Computed values

HSE gives orthorhombic Sn2Zr (Fddd, orthorhombic) a theoretical density of 8.07 g/cm3 and a formation energy with respect to competing phases of -72 meV atom⁻¹.
r²SCAN predicts that orthorhombic Be3ZnSe4 (Pmn21, orthorhombic) has a formation energy per atom of -0.9 eV per atom.
HSE06, as a correction to r2SCAN+rVV10 predicts that the (100) monoclinic TiBiKO4 surface (P21/c, monoclinic) (against: CdTe) has an IP (HSE06) of 4.35 eV and an EA (HSE06) of 0.55 eV.
r²SCAN predicts that monoclinic Cs18Br19 (P2/m, monoclinic) has a formation energy per atom of -2.0 eV per atom.
r2SCAN+rVV10 gives Sr2YS3 (P-3m1) a B0 of 69 GPa.
r²SCAN predicts that T′-PdLa2O4 (I4/mmm, tetragonal) has a formation energy per atom of -2.8 eV per atom.
r2SCAN+rVV10 predicts that Cs3Ga2AlTe6 (C2/c) has a formation energy per atom of -0.9 eV per atom.
r2SCAN+rVV10 gives monoclinic Sc6Cs3S10 (Pm, monoclinic) a calculated electronic band gap of 0.0 eV.
HSE gives bixbyite Al2O3 a calculated electronic band gap of 7.4 eV. Experiment gives Al2O3 (α (sapphire), R-3c) a band gap of 8.8 eV.
r²SCAN predicts that K4Bi2H (P42/mbc) has an average volume per atom of 37 Å³ per atom.
the study of doping limits (r2SCAN, against HSE06's band edges) gives rhombohedral ScAuMgO3 (R3m, rhombohedral) a p-type doping limit above the VBM of -0.86 eV and a depth of the n-type pinning level below the bottom of the conduction band of 2.84 eV.
r²SCAN predicts that YMg2 (Fd-3m) has a theoretical density of 2.93 g/cm3, a formation energy with respect to competing phases of -9 meV atom⁻¹, a cohesive energy of 2.63 eV per atom and a DOS at EF of 0.95 per eV per atom.
r2SCAN+rVV10 predicts that trigonal Al2La3Se7 (P3, trigonal) has an average volume per atom of 26 Å³ per atom.
r2SCAN+rVV10 gives monoclinic Nb3TiS6 (Pm, monoclinic) a shear modulus of 51 GPa and a modulus of elasticity of 129 GPa.
r²SCAN predicts that monoclinic Pd2RbAs2 (C2/m, monoclinic) has a net spin moment of 0.0 μB/atom.
the study of a defect in HSE06 (with r2SCAN's lattice and size correction) predicts that Vac_N in tetragonal AlLiGe2N4 (I-42m, tetragonal) has a HSE06 donor charge transition level below the conduction band minimum of 1.65 eV, a defect acceptor ionization energy EA − EV calculated with HSE06 of 2.82 eV and a distance of the deepest anion-vacancy transition level from the closest band edge in HSE06 of 1.65 eV.
the study of doping limits (r2SCAN, against HSE06's band edges) gives orthorhombic Ga3InN4 (Pmn21, orthorhombic) a p-type doping limit above the VBM of 0.05 eV, a depth of the n-type pinning level below the bottom of the conduction band of -1.38 eV and a max(n-type doping limit below CBM, p-type doping limit above VBM) of 0.05 eV.
r²SCAN gives monoclinic TiGa5Sc3ZnO15 (C2/m, monoclinic) (remark: without LO-TO splitting) a highest Γ-point phonon frequency of 846 cm^-1.
r²SCAN gives rhombohedral Pt3Hg2S8 (R-3m, rhombohedral) a net spin moment of 0.0 μB/atom.
r²SCAN gives the (01-12) rhombohedral NbTa3CuNa3O12 surface (R3, rhombohedral) a surface energy γ of 1.1 J/m^2.
r²SCAN gives tetragonal Al3Mn2Si (P4mm, tetragonal) a formation energy per atom of -0.2 eV per atom.
G0W0 from r2SCAN (with r2SCAN's spin-orbit coupling added) gives monoclinic ZnGeO3 (C2/c, monoclinic) a calculated G0W0+SOC direct band gap of 4.76 eV and a lowest direct bandgap relative to the fundamental bandgap (one-shot GW with spin-orbit interaction) of 0.16 eV.
r²SCAN gives MgZn4Se5 (Pmn21) a net spin moment of 0.0 μB/atom.
HSE gives hexagonal CuTe (P63mc, hexagonal) a calculated electronic band gap of 0.0 eV.
HSE06 without dispersion (on r2SCAN+rVV10's structures) predicts that monoclinic RbCuO4H4 (C2/m, monoclinic) (scheme: MBD-FI, parts: layers) has an E_exf (HSE06, no dispersion) of 22.6 meV/Å^2.
HSEsol predicts that Cs16Ag7Bi8RhBr48 (I4/m) has a formation energy per atom of -1.2 eV per atom.
the study of adsorption in HSE06+D4 (starting from r2SCAN's structures) gives the (100) orthorhombic Mo3Lu2O12 surface an adsorption energy E_ads of OH calculated using HSE06 with the D4 dispersion correction of 2.09 eV.
r²SCAN predicts that monoclinic Ru8Ag8O27 (Pm, monoclinic) has a theoretical density of 6.82 g/cm3, a formation energy with respect to competing phases of 23 meV atom⁻¹, a cohesive energy of 4.22 eV per atom and a DOS at EF of 0.34 per eV per atom.
r2SCAN+rVV10 predicts that orthorhombic GaScS3 (Pnma, orthorhombic) has a shear modulus of 22 GPa and a modulus of elasticity of 55 GPa.
PBEsol, at the ground state's structure predicts that rhombohedral Y2S3O12 (R-3c, rhombohedral) has an estimated energy separation from the Ce³⁺ 5d state to the conduction band minimum of 1.41 eV.
r²SCAN gives hexagonal AlSc5 (P-6m2, hexagonal) a theoretical density of 3.02 g/cm3, a formation energy with respect to competing phases of 147 meV atom⁻¹, a cohesive energy of 4.00 eV per atom and a DOS at EF of 1.24 per eV per atom.
r²SCAN predicts that TiV2W4Tl (I4/mmm) has an average volume per atom of 17 Å³ per atom.